DFT results

TiMo2TaSi4 (Pmm2) | DFT-r2SCAN | lattice constant a: 3.113 Å | lattice constant b: 7.948 Å | lattice constant c: 4.801 Å
Mg2FeO4 (I41/amd) | LDA+U | density of states within about 0.4 eV of the Fermi level: 0.460 states/eV per atom | spin polarisation near the Fermi level: 96.23 % | largest spin moment on one atom: 3.963 μB
Rh8Pt3 (C2/m), v_Rh[0] (site 2 of 4), in the rhodium-rich limit, using a cell of 33 atoms | MS1 (remark: doubtful: it includes the strain energy of another functional's geometry) | formation energy: 1.55 eV
Cd3STe2 (Imm2), (010) surface, 13.3 Å thick film | HISS+SOC | calculated band gap: 2.06 eV
Ag2Cr2TiSe6 (P-31m) | DFT-PBEsol | lattice constant a: 6.257 Å | lattice constant c: 6.497 Å | density: 6.344 g/cm³ | mean distance to the nearest neighbour: 2.573 Å | shortest distance between two atoms: 2.531 Å
Sr4IrS6 (R-3c) | LAK | volume: 24.6 Å³/atom
SbSeCl (C2/m) | mTASK | calculated band gap: 1.77 eV
hexagonal GeSb4Te7 (P-3m1), Se substituting for Sb (site 1 of 2), 1 in 16 | mBEEF | calculated widest gap near the Fermi level: 0.331 eV | calculated gap between filled and empty levels: 0.000 eV [experiment: GeSb4Te7 (amorphous): optical gap = 0.5 eV (film, optical transmission)]
Hf2NiZnN (P4/nmm), (100) surface, 13.6 Å film | DFT-PBEsol | density of states within about 0.2 eV of the Fermi level: 0.438 states/eV per atom
ZrNbMn2 (Fm-3m), (110) surface, 8.7 Å thick film | DFT (LDA) (remark: doubtful: the result may owe much to the strain of another method's geometry) | largest spin moment on one atom: 2.237 μB
SrCaHgP2 (Cmc21) | vdW-DF3-opt1 | hole mass (harmonic mean over directions): 0.199 m_e
caesium peroxide (Cmce), (110) surface, 13.3 Å thick film | DFT-HSE06 | ionization potential: 2.59 eV
Ba6IrPtAu2 (R3), Hg_Au (site 2 of 2), dopant: Hg, 12.5% | DFT-HSE06 | density of states within about 0.4 eV of the Fermi level: 0.568 states/eV per atom
Pt5Ag (P4/mmm), (110) surface, 9.8 Å thick film | DFT (LDA) | work function: 5.81 eV
Sr2Cu (Pnma), (010) surface, 8.6 Å film | HISS | calculated band gap: 0.00 eV
Ti10Si7 (P-31m), As substituting for Si (12-fold site), 1 in 14 | MS-B86bl (remark: doubtful: it includes the strain energy of another functional's geometry) | substitution energy: -0.71 eV
V6Ni3Pt (Amm2) | PET-OMat-S (machine-learned potential) | volume: 12.7 Å³/atom
zinc-blende GaN (F-43m), Cd substituting for Ga, 1 in 16 | PET-OMat-S (machine-learned potential) | substitution energy: 3.18 eV
CoPtCu2 (I4/mmm), (100) surface, 5.5 Å thick film | MS-B86bl | magnetic moment: 0.59 μB/atom
Ag3AuAl2 (Amm2) | DFT-PBEsol | density: 9.940 g/cm³ | mean distance to the nearest neighbour: 2.694 Å | lattice constant a: 4.622 Å | lattice constant b: 4.617 Å | lattice constant c: 8.994 Å | mean distance from Au to its 14 nearest neighbours: 2.943 Å
Zr7As4 (P-1), neutral As vacancy (site 3 of 4), 44-atom cell, Zr-rich | DFT-PBEsol | formation energy: 1.54 eV
full-Heusler HfNi2Sn, W_Hf, 1 out of 8 | MS-B86bl | density of states within about 0.4 eV of the Fermi level: 0.459 states/eV per atom
MgPb2SSe2 (Imm2), (100) surface, 6.1 Å thick film | DFT-HSE06 | electron affinity: 4.07 eV
Mg2Au9Ag (P4/mmm), Ag_i[0], simulation box of 48 atoms | OFR2 | density of states within about 0.4 eV of the Fermi level: 0.294 states/eV per atom
Ba2SrFeO6 (I4/m), Cl_O (site 1 of 2), 1 out of 24 | PBEsol+DMFT | largest lasting moment of a d shell in the paramagnet: 2.729 μB | largest instantaneous moment of a d shell: 3.022 μB
MgNi4Ga3 (R-3m), Al_Ga (8-fold site), 1 out of 12 | r²SCAN+SOC | density of states within about 0.4 eV of the Fermi level: 0.471 states/eV per atom
lithium niobite (LiNbO2), Ca_Li, 1 out of 8 | SevenNet-l3i5 (machine-learned potential) | substitution energy: -0.70 eV
MgGa2SnN4 (Pm), Mg_Sn[0], simulation box of 32 atoms | DD-RSH-CAM | net spin moment of the cell: 2 μB | largest spin moment on one atom: 0.826 μB
CaZn2GaAl (Imm2) | DFT-PBEsol | volume: 18.5 Å³/atom
K2IrCl2Br4 (C2/m), (001) surface, 11.7 Å film | MGGAC | largest spin moment on one atom: 0.706 μB
GaAl3As4 (I-42m), Cd_Al (site 1 of 2), 1 out of 12 | LAK (remark: doubtful) | net spin moment of the cell: 0.332 μB | largest spin moment on one atom: 0.039 μB
Ti3Rh2NiGaAl2 (Amm2), v_Rh[0], 27-atom cell, μ_i = μ_i(pure element) | PET-OMat-S (machine-learned potential) | formation energy: 3.00 eV